DFT results

[r2SCAN+rVV10] La4SnAs2Te (space group P2/m): perceptual lightness L* = 65, a* (CIELAB colour) = -1, b* value = 0.00, metric chroma C*ab = 1
[r²SCAN] ScNiRu (space group Imma): perceptual lightness L* = 84, a* (CIELAB colour) = 0.00, b* value = 1, metric chroma C*ab = 1